Computed values

[GGA-PBE] rock salt ScN(001) surface (No. 225), 6.8 Å slab: electron affinity = 3.32 eV
[GGA-PBEsol] ordered PbSe0.5Te0.5(11-20) surface (No. 166), 4.4 Å slab: electron affinity = 3.52 eV
[HSE] Bi1 Sb1 Se4 Sn1 (No. 160), 2D sheet, 2 ML (remark: doubtful): electron affinity = 5.06 eV
[GGA-PBE] fergusonite YNbO4(010) surface, 5.5 Å slab: electron affinity = 3.03 eV
[RPBE] α-CsCl(110) surface (No. 221), 8.4 Å slab: electron affinity = 0.87 eV
[PBE+D3(BJ)] Al1 B1 N2, 2D sheet: electron affinity = 1.96 eV
[GGA-PBE] orthorhombic Cu2GeSe3(100) surface, 4.0 Å slab: electron affinity = 4.17 eV
[PW91+U] chalcopyrite CuAlS2(110) surface, 5.7 Å slab: electron affinity = 4.68 eV